Simulation summary

| Compound | Case | Theory | Remark | Electron-impact total ionization cross section (TICS) at 12 eV [Å²] | Electron-impact total ionization cross section (TICS) at 15 eV [Å²] | Electron-impact total ionization cross section (TICS) at 20 eV [Å²] | Electron-impact total ionization cross section (TICS) at 30 eV [Å²] | Electron-impact total ionization cross section (TICS) at 50 eV [Å²] | Electron-impact total ionization cross section (TICS) at 70 eV [Å²] |
|---|---|---|---|---|---|---|---|---|---|
| gaseous CrO2Et2 | name: diethyldioxochromium | binary-encounter-Bethe (BEB) theory on Hartree-Fock orbitals with an ωB97M-V threshold | not checked against measurements; its ionization threshold is unsure | 0.196 | 1.04 | 4.20 | 9.38 | 14.3 | 15.7 |
| gaseous AlH2F | name: fluorodihydridoaluminium | binary-encounter-Bethe (BEB) theory on G0W0 levels//ωB97X-D3(BJ) | not checked against measurements | 0.0114 | 0.412 | 1.53 | 3.10 | 4.32 | 4.62 |